We ran RPBE//rev-vdW-DF2 on HCOO adsorbed on Mo(110) with a precoverage of 2.9 (CH3)3CN nm⁻² (1.75 nm² cell) (remark: the same calculation in rev-vdW-DF2 missed its lab check on clean surfaces; the clean surface's cell may differ in width) and found that its adsorption energy difference from the bare surface (positive if weaker) is 0.57 eV.

When an O vacancy in amorphous In-W-Zn oxide (In:W:Zn = 3:1:2) (mean over 3 sites with 3 In + 1 Zn around the O site) is calculated with HSE06 hybrid DFT (remark: a learned potential made the glass; not checked against measurements; the RPA puts such levels lower in energy; single trapped electrons weren't searched, and may be lower in hybrids; at some sites another trap is over 1 eV lower), the +2/0 thermodynamic charge-state transition level below the conduction band minimum, one site for both charges is 0.28 eV.

We ran transition-state theory on HSE06-D3(BJ)//r2SCAN+rVV10 on the reaction Ni(CO)4 → Ni(CO)3* + CO (neutral ligand's displacement) on beta-Si3N4 (0001) surface, 6.0 NH2/nm² + 6.0 NH/nm² (1.50 nm² cell) (remark: not checked against measurements) and found that its log10 of the rate in s⁻¹ per unoccupied site for gas-phase reactant at 1 Torr crossing the barrier at 100 °C is -4.8, its log10 of the rate in s⁻¹ per unoccupied site for gas-phase reactant at 1 Torr crossing the barrier at 200 °C is -3.1, its log10 of the rate in s⁻¹ per unoccupied site for gas-phase reactant at 1 Torr crossing the barrier at 300 °C is -2.0, its log10 of the rate in s⁻¹ per unoccupied site for gas-phase reactant at 1 Torr crossing the barrier at 400 °C is -1.2, its log10 of the rate coefficient in s⁻¹ for crossing the barrier out of the adsorbed state at 100 °C is 1.1 and its log10 of the rate coefficient in s⁻¹ for crossing the barrier out of the adsorbed state at 200 °C is 3.9.

We ran r2SCAN-D4//ωB97X-D3(BJ) on the reactant complex of the gas-phase ligand exchange Ni(acac)2 + Al(CH3)2Cl → Ni(acac)Cl + Al(acac)(CH3)2 (triplet; acac: acetylacetonate) (remark: not checked against measurements; a ground state's spin is unsure) and found that its ΔH(298 K) relative to separated reactants is -132.0 kJ/mol.

When Zn interstitial migration in CoSi2 in No. 225 is calculated with r2SCAN meta-GGA (remark: not checked against measurements), the 3D migration barrier is 2.86 eV and the highest saddle-point energy along the Zn diffusion path relative to bulk Zn is 4.38 eV.

When an O atom (bonded to 2 Ga and 1 Zn; 3.20 Å from the defect) at an O vacancy (charge 0; the missing O was bonded to 3 Ga; nearest metals Ga at 1.4 Å, Ga at 2.2 Å, Ga at 2.8 Å, Zn at 3.3 Å and Ga at 3.3 Å) in amorphous Ga-Zn oxide (Ga:Zn = 2:1) is calculated with LAK on r2SCAN geometries (remark: such values missed their lab check; a learned potential made the glass; the sign means little, as η is near 1), the ¹⁷O C_Q is 5.09 MHz.

When Be on Ga's site next to Fe on Ga's site in wurtzite GaN in P63mc (in its lowest form at each charge) is calculated with DD-r2SCAN (remark: not checked against measurements), the Ω_rel at q = 0 is -3.3 Å³, the formation energy sensitivity to equibiaxial tensile strain in the (001) plane for the defect with charge 0, ∂E_form/∂ε is 37 meV/%, the lowest slope of formation energy vs. tensile strain among defect orientations, uniaxial stress along [100], charge 0 is 2 meV/% and the dE_f/dε for uniaxial stress ∥ [100] (ε > 0 in tension, q = 0, max. over orientations) is 34 meV/%.

When the reaction YCl3(DME)* + 3 H* (on O) → Y vacancy holding 3 H + YCl3(DME)(g) (DME = 1,2-dimethoxyethane) at a top Y atom (originally bonded to 5 O) on clean Y2O3(111) surface of the bixbyite phase (1.94 nm² cell) is calculated with RPBE//r2SCAN+rVV10 (remark: not checked against measurements; a state may be metastable), the energy change on desorption of the etch product is 3.35 eV.

We ran DFT (PBEsol) on the band of the antisymmetric Ge-H stretch of GeH2 bonded to two Ge (mixed with the antisymmetric Ge-H stretch of GeH2 bonded to Ge; one mode per cell) at the reacting site after the step Ge2H6(g) → Ge2H5* + H* (at the two atoms of one dimer (bare Si and bare Ge)) on silicon (001) (clean, 2x1 reconstruction) (2.4 nm² cell) (remark: the product may have lower forms) and found that its mean length of the bonds involved in the stretch is 1.538 Å.

We ran rev-vdW-DF2 on the band of the W-F stretch of F bonded to W (mixed with the bend of OH bonded to two Zn; the lower in wavenumber of 2 such; one mode per cell) at the reacting site before the step O-H* + O-WF5* → (O)2WF4* + HF (earlier: WF6 binds at O-H and loses F as HF) on amorphous InGaZnO4 surface with 6.9 OH groups per nm² (1.2 nm² cell) (remark: not checked against measurements; one small patch, and a learned potential made the glass) and found that its IR intensity per cell with the field normal to the surface is 13 km/mol.

When diamond(100)-(2×1), with one H on each dimer atom, after adsorbing 3.0 HF per nm² (1.01 nm² cell) is calculated with HSE06//r2SCAN+rVV10 (remark: a rebuilt layer, which a real surface needn't reach; r2SCAN+rVV10 missed its lab check on level shifts), the highest occupied energy level in the top half of the slab with respect to vacuum is -5.67 eV and the conduction band minimum of the slab's upper half relative to vacuum is -0.85 eV.

When the second transition state in the aqueous cleavage of the Si-N bond of Si(CH2SiH3)(OH)2-NHSiH3 (a cluster model of SiCN) by HO2⁻ (keeping its O-O bond) (3 further explicit waters, etchant at 1 mol/L, associative path; at this point: H transfer) is calculated with B3LYP-D4/C-PCM, the r(Si–N_leaving) is 1.949 Å and the magnitude of the unstable-mode frequency is 898 1/cm.

We ran PBEsol on r2SCAN+rVV10 geometries on a rutile (101) TiO2/ZrO2 SL (3 and 1 cation planes in turn, stress-free, space group P21/c, the ideal rutile cell's axes) (remark: this method missed its lab check; the rutile cell can't hold a distortion that may lower it) and found that its optical dielectric constant ε_opt (E ∥ a) is 6.54, its ε∞ along b is 6.71 and its ε^∞_cc is 7.63.

We ran HSE06 hybrid DFT on interstitial Mo (Mo_i) in luzonite-type Ga0.75Al0.25As (an ordered alloy) (remark: a lower state may be missing; this method missed its lab check on levels) and found that its zero-phonon transition energy for hole capture by the q = 0 defect is 0.88 eV, its relaxation energy for hole capture in charge state 0 is 0.15 eV, its ⟨ħω⟩ (h⁺ capture, initial q = 0) is 28 meV, its lower limit on the Huang–Rhys factor for hole capture by a center of charge 0 is 5.3, its classical barrier for nonradiative hole capture in charge state 0 is 0.91 eV and its emission peak energy for radiative hole capture in charge state 0 is 0.74 eV.

We ran HISS on H at an interstitial site near the interface between the MoS2 monolayer and its amorphous Al2O3 overlayer (0.4 Å into the monolayer MoS2 from interface 2, bonded to 1 O at charge +1, bonded to 1 Al at charge -1) (remark: one site in one model; shallow levels aren't counted; its depth differs with its charge) and found that its stable charge state with the Fermi level at the VBM of monolayer MoS2 is 1 e and its energetically most favourable defect charge with the Fermi level at the CB edge of a single MoS2 layer is -1 e.

When a Si DB backed by three C atoms near the 4H-SiC(11-20)/SiO2 interface (0.8 Å into the 4H-SiC from interface 1, total charge 0, reaction: Si-H + H′2 → Si-H′ + HH′) is calculated with RPBE + transition-state theory with a kT/h prefactor (remark: one path at one site in one model; an end point may not be fully relaxed; the path dips below its end; the products have a lower arrangement; the same calculation in HSE06 missed its lab check), the log10 of the reverse-reaction rate per second with zero-point vibrational energy correction, 125 °C is -17.8 and the log10 of the reverse-reaction rate per second with zero-point vibrational energy correction, 400 °C is -5.0.

We ran rev-vdW-DF2//r2SCAN+rVV10 on the reaction 1/2 Cl2(g) → Cl(surface) on initially bare 4H-SiC(11-20), after adsorbing 11.2 Cl per nm² (1.07 nm² cell) (remark: r2SCAN+rVV10 missed its lab check on metals; a rebuilt layer, which a real surface needn't reach) and found that its mean energy change of the reaction on going from zero to this coverage is -1.88 eV and its interval-averaged reaction energy (coverage from 7.5/nm² to the current coverage) is -1.48 eV.

When gaseous Al(NMe3) (name: (trimethylamine)aluminium) is calculated with G0W0@ωB97X-D3(BJ)//ωB97X-D3(BJ) (remark: not checked against measurements), the electron binding energy of occupied level 13, numbered downward from the highest with degenerate levels taken together is 29.7 eV.

We ran LAK on r2SCAN geometries on ZnO:Re (P63mc, [Re] = 1.2×10²¹ cm⁻³, 2.78% of Zn sites) (periodic array of neutral dopants, at the undoped r2SCAN lattice, site symmetry 1, no spin-orbit coupling) (remark: not checked against measurements; another form is close in energy, and other methods may prefer it) and found that its theoretical mean energy of the lowest majority-spin impurity band in the gap above the valence band edge is 0.19 eV, its theoretical lowest majority-spin in-gap impurity band, lower edge relative to the valence band maximum is 0.17 eV, its theoretical E_top − E_VBM of the lowest majority-spin in-gap impurity band is 0.20 eV, its occupation of the lowest in-gap majority-spin impurity band is 100 %, its PDOS weight on Re of the lowest majority-spin in-gap impurity state is 59 % and its percentage of the lowest majority-spin in-gap impurity band on the neighbors of Re is 19 %.

When a single Ti adatom on Pt(100) is calculated with RPBE (remark: the same calculation in r2SCAN+rVV10 missed its lab check on barriers; the adatom is metastable, as it's lower once it enters or rearranges the surface), the lowest hopping diffusion barrier is 1.314 eV and the Ea (exchange mechanism, adatom with surface atom) is 0.382 eV.

We ran rev-vdW-DF2 on HN(CH3)2 adsorbed on Al-terminated Ni2Al3(10-11) (remark: this method missed its lab check) and found that its energy of adsorption (negative = exothermic) is -1.34 eV and its formation energy relative to CH4(g), NH3(g) and H2(g) is 0.55 eV.

We ran r2SCAN on r2SCAN+rVV10 geometries on a surface O atom (bonded to 2 Hf, and to Al of the adsorbate; 0.1 Å below the adsorbate-free surface's top heavy atom; one of 2 alike) beside intact adsorbed AlCl3 on clean monoclinic HfO2(001) surface (coverage 0.95 per nm²) (remark: the surface is metastable, as it has a lower form; at best metastable, as a reacted form is lower) and found that its Bader atomic charge q(O) in the electronic ground state is -1.46 e, its Q_Bader of O (final state, incl. core-hole charge) is -0.86 e and its spread of the O 1s initial-state shifts across like atoms (highest minus lowest) is 0.11 eV.

When an As vacancy defect next to a B dopant on a Ga site (VAs–BGa) in zinc-blende GaAs in No. 216 (net spin 0 μB at charge +1 and 1 μB at charge 0, in a metastable form at charge 0) is calculated with HISS (remark: such values missed their lab check), the spectral width of the emission at T = 0 K (e⁻ capture, initial q = +1) is 0.12 eV and the emission FWHM at 0 K for hole capture in charge state 0 is 0.19 eV.

When a Mn dopant on a Ge site (MnGe) in alpha-quartz GeO2 in No. 152 is calculated with HSE06 hybrid DFT (remark: this method missed its lab check on levels), the zero-phonon transition energy for hole capture by the q = -1 defect is 3.46 eV, the relaxation energy for hole capture in charge state -1 is 1.20 eV, the ⟨ħω⟩ (h⁺ capture, initial q = -1) is 83 meV, the lower limit on the Huang–Rhys factor for hole capture by a center of charge -1 is 14.5, the classical barrier for nonradiative hole capture in charge state -1 is 1.06 eV and the emission peak energy for radiative hole capture in charge state -1 is 2.26 eV.